MgPb in P4/mmm (+2.4% isotropic strain within the (001) plane) was studied in DFT-PBE, where its strain normal to the (001) plane equals -4.530 %.

Within DFT-PBEsol, WTi2 in I4/mmm (-0.75% biaxial strain in the (001) plane) is found to have a strain normal to the (001) plane of 0.926 %.

Hg$_3$Te$_4$Zn in P$\bar{4}$m2 (+2.4% isotropic strain within the (001) plane) was studied in DFT (LDA), where its strain normal to the (001) plane equals -3.372 %.

Cu$_6$Se$_8$TaV in P$\bar{4}$m2 (-1% isotropic strain within the (001) plane) was studied in DFT-PBEsol, where its strain normal to the (001) plane equals 0.469 %.